compound & space group & case & theory & remark & result \\
\hline
In4Al3Sb7 & R3m, no. 160 & -1.5% biaxial strain parallel to (0001) & PBEsol & - & elastic strain energy 4.612 meV atom⁻¹; mean in-plane stress (negative in compression) -1.550 GPa \\
kesterite-type CZTSe & - & -1% uniaxial strain parallel to [100] & vdW-DF2 & - & elastic strain energy 0.282 meV atom⁻¹; uniaxial stress (+ tensile, − compressive) -0.325 GPa \\
Na4BaAs2 & R-3m & +1% biaxial strain in the (10-10) plane & SevenNet-0 (machine-learned potential) & - & elastic strain energy 0.557 meV atom⁻¹; mean in-plane stress (negative in compression) 0.314 GPa \\
IrRhSi2 & P21/m, no. 11 & (010) biaxial strain, ε∥ = +1%, ε⊥ = 0 & r2SCAN & - & elastic strain energy 4.844 meV atom⁻¹; mean in-plane stress (negative in compression) 5.563 GPa \\
Zn3SSeTe & Imm2, no. 44 & +3% uniaxial strain parallel to [010] & Stillinger-Weber (force field) & - & elastic strain energy 6.692 meV atom⁻¹; uniaxial stress (+ tensile, − compressive) 2.909 GPa \\
XeF4 & I4/m & +3% shear strain between [001] and [110] & r²SCAN+D3(BJ) & - & elastic strain energy 0.236 meV atom⁻¹; shear stress 0.163 GPa \\
Cs2NaZnF6 & Fm-3m, no. 225 & (111) biaxial strain, ε∥ = +1%, ε⊥ = 0 & PET-OMAD-S (machine-learned potential) & - & elastic strain energy 0.857 meV atom⁻¹; mean in-plane stress (negative in compression) 0.844 GPa \\
vanadium monoselenide & Cmcm, no. 63 & +1.5% uniaxial strain parallel to [010] & MACE-MPA-0 (machine-learned potential) & doubtful: it relaxed to a cell whose proportions differ from the given one's by over 8% & elastic strain energy 0.204 meV atom⁻¹; uniaxial stress (+ tensile, − compressive) 0.277 GPa \\
Ta2Nb2SiC2 & R3m & -1.2% biaxial strain in the (0001) plane & r2SCAN & doubtful & elastic strain energy 4.433 meV atom⁻¹ \\
Ti6ZnSn & P4/mmm, no. 123 & -1.5% biaxial strain parallel to (001) & r2SCAN & - & elastic strain energy 4.393 meV atom⁻¹; mean in-plane stress (negative in compression) -2.620 GPa \\
Mg2SnSe4 & Fd-3m, no. 227 & -0.8% biaxial strain parallel to (001) & PET-OMAD-S+D3(BJ) (machine-learned potential) & - & elastic strain energy 0.749 meV atom⁻¹; mean in-plane stress (negative in compression) -0.633 GPa \\
NiPt3Si8 & Pm-3m, no. 221 & +2.4% biaxial strain parallel to (110) & r2SCAN & doubtful & elastic strain energy 8.379 meV atom⁻¹ \\
ordered In0.75Ga0.25As0.5Sb0.5 & Pmm2, no. 25 & +1.5% biaxial strain parallel to (001) & r2SCAN & - & elastic strain energy 3.017 meV atom⁻¹; mean in-plane stress (negative in compression) 1.072 GPa \\
Pb4SnSe3Te2 & R3m, no. 160 & (11-20) biaxial strain, ε∥ = +1.5%, ε⊥ = 0 & GFN1-xTB (tight binding) & - & elastic strain energy 7.698 meV atom⁻¹; mean in-plane stress (negative in compression) 2.796 GPa \\
ZrPtS4 & P2/m, no. 10 & +1% uniaxial strain parallel to [001] & rVV10 & - & elastic strain energy 0.527 meV atom⁻¹; uniaxial stress (+ tensile, − compressive) 0.799 GPa \\
Fe3Ir & P63/mmc, no. 194 & -1.5% biaxial strain parallel to (0001) & r2SCAN & doubtful & elastic strain energy 11.95 meV atom⁻¹ \\
AgCdGaTe2Se & Cc, no. 9 & (100) biaxial strain, ε∥ = +3%, ε⊥ = 0 & HSE06 & doubtful: two programs disagree under PBEsol & elastic strain energy 16.83 meV atom⁻¹ \\
face-centered cubic gold & - & (111) biaxial strain, ε∥ = +1.5%, ε⊥ = 0 & rSCAN & doubtful & elastic strain energy 7.079 meV atom⁻¹ \\
selenium & C2221, no. 20 & +1% uniaxial deformation along [100], cell otherwise fixed & PET-OMat-S+D3(BJ) (machine-learned potential) & doubtful: it relaxed to a cell whose proportions differ from the given one's by over 8% & elastic strain energy 0.692 meV atom⁻¹; uniaxial stress (+ tensile, − compressive) 0.659 GPa \\
Cd2Hg4Se3S3 & P1, no. 1 & (010) biaxial strain, ε∥ = +2%, ε⊥ = 0 & PBEsol & - & elastic strain energy 7.559 meV atom⁻¹; mean in-plane stress (negative in compression) 2.283 GPa \\
In3B2As5 & Imm2, no. 44 & (100) biaxial strain, ε∥ = +3%, ε⊥ = 0 & PBEsol & - & elastic strain energy 21.94 meV atom⁻¹; mean in-plane stress (negative in compression) 5.159 GPa \\
TiIrCuAl5 & P3m1, no. 156 & (0001) biaxial strain, ε∥ = +3%, ε⊥ = 0 & PET-OMAD-S (machine-learned potential) & - & elastic strain energy 23.62 meV atom⁻¹; mean in-plane stress (negative in compression) 7.748 GPa \\
y-yttrium disilicate & - & +0.5% biaxial strain parallel to (010) & MACE-MPA-0 (machine-learned potential) & - & elastic strain energy 0.341 meV atom⁻¹; mean in-plane stress (negative in compression) 0.825 GPa \\
In2Ga5PSb6 & R3m & +1.2% uniaxial strain along [0001] & N12 & - & elastic strain energy 1.105 meV atom⁻¹; uniaxial stress (+ tensile, − compressive) 1.094 GPa \\
Y5ScNi2Zn4 & C2/m, no. 12 & +2% biaxial strain parallel to (001) & PET-OMAD-S (machine-learned potential) & - & elastic strain energy 6.065 meV atom⁻¹; mean in-plane stress (negative in compression) 2.354 GPa \\
ordered Si0.5Sn0.5 & P4122, no. 91 & shear strain of +5.4% between the [100] and [001] directions & PET-OMAD-S (machine-learned potential) & - & elastic strain energy 8.051 meV atom⁻¹; shear stress 1.773 GPa \\
cubic calcium fluoride & - & -1.5% biaxial strain parallel to (110) & MACE-MPA-0 (machine-learned potential) & - & elastic strain energy 2.428 meV atom⁻¹; mean in-plane stress (negative in compression) -1.893 GPa \\
In3Al2N2As3 & R3m & +2.4% biaxial strain in the (0001) plane & SevenNet-0 (machine-learned potential) & - & elastic strain energy 8.897 meV atom⁻¹; mean in-plane stress (negative in compression) 2.745 GPa \\
magnesium phosphide & C2/m, no. 12 & -1.6% biaxial strain parallel to (001) & r2SCAN & - & elastic strain energy 4.494 meV atom⁻¹; mean in-plane stress (negative in compression) -2.306 GPa \\
CsCoS2 & Immm, no. 71 & -1.5% biaxial strain parallel to (100) & PET-OMat-S (machine-learned potential) & doubtful: it relaxed to a cell whose proportions differ from the given one's by over 8% & elastic strain energy 1.724 meV atom⁻¹; mean in-plane stress (negative in compression) -0.629 GPa \\
Cs2UO2Cl4 & C2/m & +4.5% biaxial strain in the (010) plane, other dimensions held & PET-OMat-S+D3(BJ) (machine-learned potential) & - & elastic strain energy 10.96 meV atom⁻¹; mean in-plane stress (negative in compression) 1.161 GPa \\
CaGa4O7 & C2/c & +1.5% uniaxial strain along [010] & PET-OMAD-S+D3(BJ) (machine-learned potential) & - & elastic strain energy 1.026 meV atom⁻¹; uniaxial stress (+ tensile, − compressive) 1.679 GPa \\